compound & symmetry & functional & remark & result & experiment \\
\hline
V$_{6}$RuRh$_{5}$ & P2/m & r²SCAN & - & principal EFG component V$_{zz}$ at the Ru site -2.66 ×10²¹ V/m²; asymmetry parameter η of the Ru EFG tensor 0.88; Ru NQCC (absolute value) 29.6 MHz; highest zero-field quadrupole resonance frequency of the Ru nuclei 7.99 MHz & - \\
AgScSe$_{2}$ & P$\bar{3}$m1 & GW (G₀W₀@r2SCAN) & - & theoretical VBM–CBM gap 1.7 eV & - \\
C10H8Cl2Cu2N2 & P21/c & r2SCAN+rVV10 & - & bulk modulus divided by modulus of rigidity 3.27; longitudinal sound velocity v$_{L}$ 3.46 km/s; transverse sound velocity 1.61 km/s; average elastic wave velocity v$_{m}$ 1.82 km/s; Debye temperature T$_{D}$ 245 K; lower limit of lattice thermal conductivity 0.76 W/m-K & - \\
BaGeO$_{2}$S & Cmcm & r2SCAN shifted to the HSE06 gap & - & long-wavelength index of refraction 1.92; optical dielectric constant 3.69; n at 589 nm 1.96; birefringence Δn at long wavelengths 0.029; birefringence (λ = 589 nm) 0.035; V-number 31 & - \\
Sr$_{3}$Co$_{2}$RhO$_{9}$ & C2 & r2SCAN+U & - & Co 3d electron count per atom (filled states) 6.8; centre of gravity of the occupied Co 3d states with respect to the top of the valence band -4.41 eV; Rh 4d electron count per atom (filled states) 6.5; centre of gravity of the occupied Rh 4d states with respect to the top of the valence band -4.88 eV; O 2p electron count per atom (filled states) 5.1; centre of gravity of the occupied O 2p states with respect to the top of the valence band -2.35 eV & - \\
BaSrPH & Amm2 & r2SCAN+rVV10 & - & electron effective mass along the b axis 0.47 mₑ; effective electron mass in the a direction 0.53 mₑ; electron effective mass along c 1.1 mₑ & - \\
Na$_{2}$MgF$_{4}$ & Pbam & r²SCAN & - & electron effective mass along c 0.58 mₑ; effective electron mass in the a direction 0.58 mₑ; electron effective mass along the b axis 0.60 mₑ & - \\
BaAgScS$_{3}$ & Pnma & r2SCAN shifted to the HSE06 gap & - & a-axis refractive index at 589 nm 2.62; n$_{b}$(589 nm) 2.76; refractive index n in the crystallographic c direction at λ = 589 nm 2.76 & - \\
BaMgCoF$_{6}$ & C2/c & HSE & - & largest sphere-integrated Co moment magnitude 2.65 μ_B & - \\
La3Rh7Cu2 & R-3m & r²SCAN & - & volume 18 Å³/atom & - \\
C14 HfAl$_{2}$ & P6$_{3}$/mmc & r²SCAN & metallic, and in good metals electrons carry most of the heat & bulk modulus divided by modulus of rigidity 1.27; longitudinal sound velocity v$_{L}$ 5.91 km/s; transverse sound velocity 3.66 km/s; average elastic wave velocity v$_{m}$ 4.04 km/s; Debye temperature T$_{D}$ 467 K; lower limit of lattice thermal conductivity 1.1 W/m-K & - \\
KCd$_{4}$V$_{3}$O$_{12}$ & Cc & r²SCAN & - & G 23.3 GPa; Young's modulus 64.5 GPa; lateral contraction ratio ν 0.38; mass density 4.94 g/cm^3; incompressibility K 92.7 GPa; Ranganathan–Ostoja-Starzewski anisotropy index 3.0 & density = 4.95 g/cm³ (distorted scheelite type, single crystal) \\
YNiIr$_{2}$Si$_{2}$ & Imma & r²SCAN & - & N(E$_{F}$) 0.31 per eV per atom & - \\
CaBi$_{3}$O(PO$_{4}$)$_{3}$ & P2$_{1}$/m & r²SCAN & - & principal EFG component V$_{zz}$ at the Ca site -2.74 ×10²¹ V/m²; asymmetry parameter η of the Ca EFG tensor 0.87; Ca NQCC (absolute value) 2.71 MHz; highest zero-field quadrupole resonance frequency of the Ca nuclei 0.533 MHz & - \\
Mg$_{7}$Zr & P$\bar{6}$m2 & r²SCAN & - & shortest Mg–Zr distance 3.12 Å; nearest-neighbour spacing d(Mg–Mg) 3.14 Å & - \\
C$_{9}$H$_{9}$Br$_{3}$N$_{2}$O$_{3}$ & P$\bar{1}$ & r2SCAN+rVV10 & - & shortest H–N distance 1.01 Å; shortest C–H distance 1.09 Å; shortest C–O distance 1.21 Å; shortest C–N distance 1.34 Å; nearest-neighbour spacing d(C–C) 1.39 Å; shortest C–Br distance 1.86 Å & - \\
B1 PuSb & - & r2SCAN+rVV10 & - & interband part of Im ε(ω) at a photon energy of 0.5 eV 24; interband part of Im ε(ω) at a photon energy of 0.75 eV 19; interband part of Im ε(ω) at a photon energy of 1 eV 14; interband part of Im ε(ω) at a photon energy of 1.25 eV 13; interband part of Im ε(ω) at a photon energy of 1.5 eV 13; interband part of Im ε(ω) at a photon energy of 2 eV 12 & - \\
VWAs$_{4}$ & Cm & r²SCAN & - & DOS at the Fermi level (SOC included) 0.28 per eV per atom & - \\
Sr$_{3}$CrSn$_{2}$O$_{9}$ & C2/m & r2SCAN+U & - & elastic tensor component C$_{11}$ 298 GPa; elastic tensor component C$_{12}$ 104 GPa; elastic tensor component C$_{13}$ 104 GPa; elastic tensor component C$_{22}$ 309 GPa; elastic tensor component C$_{23}$ 107 GPa; elastic tensor component C$_{33}$ 306 GPa & - \\
Tl2CdZnF6 & P4/mmm & r²SCAN & - & formation energy -2.3 eV/atom & - \\
ZrTi$_{2}$CuN & P4/mmm & r²SCAN & - & reflectivity at 450 nm 53 %; reflectivity at 550 nm 48 %; reflectivity at 633 nm 53 %; reflectivity at 650 nm 53 % & - \\
Y$_{5}$TaN$_{6}$ & C2/m & r²SCAN & - & L* 34; CIELAB a* (+ red, − green) 29; b* value -28; CIE 1976 a,b chroma 40 & - \\
Lu & P63/mmc & r²SCAN & - & net magnetization 0.23 T; DOS spin polarization at E$_{F}$ -10 % & - \\
TbCuGe & P6$_{3}$mc & r²SCAN & - & principal EFG component V$_{zz}$ at the Cu site 6.79 ×10²¹ V/m²; asymmetry parameter η of the Cu EFG tensor 0.00; Cu NQCC (absolute value) 36.1 MHz; highest zero-field quadrupole resonance frequency of the Cu nuclei 18.1 MHz; principal EFG component V$_{zz}$ at the Ge site 1.09 ×10²¹ V/m²; asymmetry parameter η of the Ge EFG tensor 0.00 & - \\
wurtzite-stannite Cu$_{2}$CdGeSe$_{4}$ & - & r²SCAN & - & bulk modulus divided by modulus of rigidity 2.56; longitudinal sound velocity v$_{L}$ 4.13 km/s; transverse sound velocity 2.09 km/s; average elastic wave velocity v$_{m}$ 2.35 km/s; Debye temperature T$_{D}$ 245 K; lower limit of lattice thermal conductivity 0.57 W/m-K & - \\
Rb$_{2}$AgInF$_{6}$ & Fm$\bar{3}$m & HSE & - & theoretical minimum vertical gap between the valence and conduction bands 3.73 eV; theoretical electronic band gap E$_{g}$ with SOC included 3.68 eV & - \\
Ba$_{2}$AgAu$_{6}$Si & R$\bar{3}$m & r²SCAN & - & reflectivity at 450 nm 54 %; reflectivity at 550 nm 48 %; reflectivity at 633 nm 54 %; reflectivity at 650 nm 55 % & - \\
SrSc2Pd3 & P4/mmm & r²SCAN & - & ħω_p (intraband, unscreened) 5.19 eV; lowest principal unscreened plasma frequency 4.50 eV; lowest volume plasmon energy E$_{p}$ 10.49 eV; localised surface plasmon Q factor (−ε$_{1}$/ε$_{2}$) for 633 nm light 0.66; solar absorptivity of the opaque material 39 %; visible light transmission (VLT) through a 10 nm film 47 % & - \\
MgPd$_{12}$Ag$_{3}$ & P4/mmm & r²SCAN & - & shortest Mg–Pd distance 2.76 Å; nearest-neighbour spacing d(Pd–Pd) 2.76 Å; shortest Pd–Ag distance 2.79 Å & - \\
CuInVO$_{5}$ & P2$_{1}$/c & r2SCAN shifted to the HSE06 gap & - & optical absorption edge at 1 μm⁻¹ (direct transitions only) 3.54 eV; theoretical blueshift of the absorption onset from the bandgap 0.06 eV; optical absorption edge at 10 μm⁻¹ (direct transitions only) 4.45 eV; coefficient of direct absorption for 589 nm light 0.00 per μm; ideal solar cell efficiency η (thickness L = 0.5 μm, direct absorption) 1.0 % & - \\
Ba$_{2}$InNbO$_{6}$ & Fm$\bar{3}$m & r²SCAN & - & electron DOS effective mass 6.3 mₑ; effective density of states in the conduction band at 300 K 3.9e+20 per cm³; spacing of the two lowest CBs 0.15 eV; m$_{h}$ 2.1 mₑ; valence-band density-of-states effective mass 7.1 mₑ; effective density of states in the valence band at 300 K 4.8e+20 per cm³ & - \\
BaRuTaO$_{6}$ & P312 & r2SCAN shifted to the HSE06 gap & - & optical absorption edge at 1 μm⁻¹ (direct transitions only) 2.93 eV; theoretical blueshift of the absorption onset from the bandgap 0.12 eV; optical absorption edge at 10 μm⁻¹ (direct transitions only) 3.21 eV; coefficient of direct absorption for 589 nm light 0.00 per μm; ideal solar cell efficiency η (thickness L = 0.5 μm, direct absorption) 5.1 % & - \\